Computed values

According to DFT-HSE06, F_i-Nb_Zr in monoclinic ZrO2 (charge -1, spin 1/2, about C1 symmetry, nucleus: Zr with 7 O at 2.06 to 2.24 Å, 3.42 Å from the atom with the most spin) (remark: not checked against measurements) has a quadrupole interaction constant eQV_zz/h for zirconium-91 of -25.8 MHz and a nuclear quadrupole coupling asymmetry η of 0.27.